Compound, System, Theory, Remark, "Et − Ev (+1/0), a-La2O3 [eV]"
"near-interfacial V_O defect containing 2 added F atoms, a-La2O3 on a-SiO2", 1.8 Å into the amorphous La2O3 from interface 1, TASK, one site in one model; a metastable level in HSE06; includes a wider rearrangement of the stack; the same calculation in HSE06 missed its lab check, 0.36